Simulation summary

- hexagonal lanthanum sesquioxide, C substituting for La, net spin 1 μB at charge 0 and 0 μB at charge -1, in a metastable form at charge 0: HSE06 (remark: it has rearranged away from the named sites; one charge is never the lowest (negative U); such values missed their lab check) relaxation energy in charge state 0, from the equilibrium geometry of charge state -1 1.89 eV, relaxation energy in charge state -1, from the equilibrium geometry of charge state 0 1.94 eV